rhombohedral LaIr2PdAl4 (R-3m), (10-10) face, 3.7 Å film; HSE06 (remark: doubtful: it includes the strain energy of another functional's geometry); γ_surf 1.68 J/m²